When Mn segregated to a substitutional site at the Σ5 (210)[001] STGB in fcc Cu (one Mn atom per 0.14 nm² of GB area, tension normal to the GB at 0 K, lateral lattice parameters fixed, 30-site bicrystal, minimum width 3.6 Å, GB spacing 12 Å) is calculated with DFT (PBEsol) (remark: not checked against measurements; too small to tell from the scatter between runs), the change in the ideal tensile strength from the clean boundary's is -3.9 %.